DFT results

V_O–H pair near the orthorhombic Hf0.5Zr0.5O2(100)/amorphous SiO2 heterointerface, depth into orthorhombic Hf0.5Zr0.5O2 from interface 2: 1.8 Å / HISS (remark: one site in one model; a metastable level in HSE06; the passivant doesn't stay bonded at the defect; its depth differs with its charge; the same calculation in HSE06 missed its lab check) / CTL (+3/+2) relative to the o-Hf0.5Zr0.5O2 VBM: 4.19 eV / CTL (+2/+1) relative to the o-Hf0.5Zr0.5O2 VBM: 3.15 eV